With mBEEF, we obtain for Fe5Ir (C2/m, monoclinic) (remark: doubtful: it includes the strain energy of another functional's geometry) an energy of formation of -0.12 eV/atom. With r²SCAN, we obtain for ErZnAsO (R-3m) (remark: doubtful: it includes the strain energy of another functional's geometry) an energy of formation of -2.16 eV/atom. Calculations on CaAuAl4Ge2 (R-3m, rhombohedral) with PET-OMat-S (machine-learned potential) yield an energy of formation of -0.41 eV/atom. Calculations on MgSbS2Cl (C2/m, monoclinic) with r²SCAN yield an energy of formation of -1.16 eV/atom. With r²SCAN, we obtain for YWO4 (Cmmm, orthorhombic) an energy of formation of -2.82 eV/atom. With r²SCAN, we obtain for Sn2Mo2CGe3 (Pmm2, orthorhombic) (remark: doubtful: it relaxed to a cell whose proportions differ from the given one's by over 8%) an energy of formation of 0.70 eV/atom. With HSE06, we obtain for VNb3C2N2 (P3m1) an energy of formation of -0.72 eV/atom. Calculations on Au2PdZn (P4/mmm, tetragonal) with HSE06 yield an energy of formation of -0.25 eV/atom. Calculations on Ra3Sr3SO5 (Cm, monoclinic) with r²SCAN yield an energy of formation of -2.59 eV/atom. With MS-B86bl, we obtain for LuAuSTe (R-3m) (remark: doubtful: it includes the strain energy of another functional's geometry) an energy of formation of -1.01 eV/atom. With RPA@r²SCAN, we obtain for Na3H2F (P-3m1, trigonal) an energy of formation of -1.20 eV/atom. With r²SCAN, we obtain for PbSi6C (P3m1, trigonal) an energy of formation of 0.47 eV/atom. Calculations on ScTaN2O (Ima2, orthorhombic) with SevenNet-0 (machine-learned potential) (remark: doubtful) yield an energy of formation of -1.88 eV/atom. Calculations on YTaN2 (P6_3/mmc, hexagonal) with PBEsol yield an energy of formation of -1.63 eV/atom. Calculations on ordered Mg1.5Cd1.5Pt2Au (I4/mmm, tetragonal) with r²SCAN yield an energy of formation of -0.57 eV/atom. With HSE06, we obtain for CoSnSi (P2_1/m, monoclinic) an energy of formation of 0.02 eV/atom. With LDA, we obtain for AgC2SeSO6F6 (P1) (remark: doubtful: it includes the strain energy of another functional's geometry) an energy of formation of -1.14 eV/atom. Calculations on YbPdAu4 (F-43m, cubic) with PBEsol (remark: doubtful: two programs disagree under PBEsol) yield an energy of formation of -0.42 eV/atom. Calculations on ordered Ba0.5Sr0.5CaZnTe3 (Amm2, orthorhombic) with PET-OMAD-S (machine-learned potential) yield an energy of formation of -1.24 eV/atom. With PBEsol, we obtain for AuCrSe2 (R3m) an energy of formation of -0.19 eV/atom. Calculations on ZrW2N3 (R32, rhombohedral) with SCAN (remark: doubtful: it includes the strain energy of another functional's geometry) yield an energy of formation of -0.75 eV/atom. Calculations on TiAs2S6 (R3, rhombohedral) with r²SCAN+D3(BJ)-ATM yield an energy of formation of -0.51 eV/atom. Calculations on TaNbPdNi (P4mm, tetragonal) with PBEsol yield an energy of formation of -0.27 eV/atom. With r²SCAN, we obtain for NbTaC (P2_1/m, monoclinic) an energy of formation of -0.68 eV/atom.